Computed values

Formula  Symmetry  Functional  Result
triclinic LiPdI<sub>4</sub>O<sub>12</sub>  P-1  r²SCAN+rVV10  hole density of states mass 12 m_e; effective density of valence states at 300 K 1.1e+21 per cm³; distance to the next valence band of its spin 0.63 eV
monoclinic NiP<sub>2</sub>Se<sub>6</sub>  C2  r²SCAN+rVV10  hole density of states mass 1.3 m_e; effective density of valence states at 300 K 3.9e+19 per cm³; distance to the next valence band 0.03 eV
monoclinic C<sub>4</sub>H<sub>2</sub>KN<sub>3</sub>O  P2<sub>1</sub>/c  r²SCAN+rVV10  hole density of states mass 24 m_e; effective density of valence states at 300 K 3e+21 per cm³; distance to the next valence band 0.00 eV
monoclinic Na<sub>2</sub>NH<sub>5</sub>  Cm  r²SCAN+rVV10  hole density of states mass 1.6 m_e; effective density of valence states at 300 K 5.2e+19 per cm³; distance to the next valence band 2.25 eV
monoclinic H<sub>3</sub>O<sub>7</sub>UV  P2<sub>1</sub>/c  r²SCAN+rVV10  hole density of states mass 3.9 m_e; effective density of valence states at 300 K 2e+20 per cm³; distance to the next valence band 0.00 eV
monoclinic HfPaSe<sub>4</sub>  C2/m  r²SCAN+rVV10  hole density of states mass 18 m_e; effective density of valence states at 300 K 1.9e+21 per cm³; distance to the next valence band of its spin 1.30 eV
triclinic VYSe<sub>4</sub>  P-1  r²SCAN+rVV10  hole density of states mass 3.5 m_e; effective density of valence states at 300 K 1.7e+20 per cm³; distance to the next valence band 0.03 eV
triclinic ScPSe<sub>2</sub>S<sub>2</sub>  P-1  r²SCAN+rVV10  hole density of states mass 2.2 m_e; effective density of valence states at 300 K 8.4e+19 per cm³; distance to the next valence band 0.03 eV
triclinic Sn<sub>2</sub>CrF<sub>6</sub>  P-1  r²SCAN+U+rVV10  hole density of states mass 14 m_e; effective density of valence states at 300 K 1.3e+21 per cm³; distance to the next valence band of its spin 0.64 eV
monoclinic Na<sub>2</sub>H<sub>2</sub>P<sub>2</sub>O<sub>7</sub>·6H<sub>2</sub>O  C2/c  r²SCAN+rVV10  hole density of states mass 12 m_e; effective density of valence states at 300 K 1e+21 per cm³; distance to the next valence band 0.00 eV
monoclinic SnGeSe<sub>2</sub>  P2<sub>1</sub>/m  r²SCAN+rVV10  hole density of states mass 0.96 m_e; effective density of valence states at 300 K 2.4e+19 per cm³; distance to the next valence band 0.33 eV
AgBSe2  P21  r²SCAN+rVV10  hole density of states mass 2.8 m_e; effective density of valence states at 300 K 1.2e+20 per cm³; distance to the next valence band 0.37 eV
orthorhombic Re<sub>2</sub>O<sub>13</sub>S<sub>2</sub>  Pba2  r²SCAN+rVV10  hole density of states mass 10 m_e; effective density of valence states at 300 K 8.4e+20 per cm³; distance to the next valence band 0.00 eV
RbWOBr4  C2/m  r²SCAN+U+rVV10  hole density of states mass 5.5 m_e; effective density of valence states at 300 K 3.2e+20 per cm³; distance to the next valence band of its spin 0.29 eV
monoclinic C<sub>10</sub>H<sub>24</sub>BrN<sub>2</sub>NaO<sub>5</sub>  C2  r²SCAN+rVV10  hole density of states mass 17 m_e; effective density of valence states at 300 K 1.7e+21 per cm³; distance to the next valence band 0.00 eV
monoclinic ZrInI<sub>6</sub>  C2  r²SCAN+rVV10  hole density of states mass 6.1 m_e; effective density of valence states at 300 K 3.7e+20 per cm³; distance to the next valence band of its spin 1.35 eV
monoclinic bismuth disulfide  C2/m  r²SCAN+rVV10  hole density of states mass 4.3 m_e; effective density of valence states at 300 K 2.2e+20 per cm³; distance to the next valence band 0.04 eV
Bi5O7F  C2/m  r²SCAN+rVV10  hole density of states mass 9.0 m_e; effective density of valence states at 300 K 6.8e+20 per cm³; distance to the next valence band 0.10 eV
monoclinic PtS<sub>2</sub>Cl<sub>2</sub>  C2/m  r²SCAN+rVV10  hole density of states mass 1.6 m_e; effective density of valence states at 300 K 5.3e+19 per cm³; distance to the next valence band 0.19 eV
monoclinic PbTlO<sub>2</sub>Br  P2<sub>1</sub>/m  r²SCAN+rVV10  hole density of states mass 3.0 m_e; effective density of valence states at 300 K 1.3e+20 per cm³; distance to the next valence band 0.44 eV
monoclinic PuAgBr<sub>6</sub>  C2/m  r²SCAN+rVV10  hole density of states mass 3.7 m_e; effective density of valence states at 300 K 1.8e+20 per cm³; distance to the next valence band of its spin 0.00 eV
monoclinic AgNH<sub>3</sub>Br  P2<sub>1</sub>/m  r²SCAN+rVV10  hole density of states mass 5.9 m_e; effective density of valence states at 300 K 3.6e+20 per cm³; distance to the next valence band 0.00 eV
orthorhombic lead sulphate  Pnma  r²SCAN  hole density of states mass 5.3 m_e; effective density of valence states at 300 K 3.1e+20 per cm³; distance to the next valence band 0.00 eV
Ag3Br2Cl4  C2/m  r²SCAN+rVV10  hole density of states mass 1.8 m_e; effective density of valence states at 300 K 6.1e+19 per cm³; distance to the next valence band of its spin 0.01 eV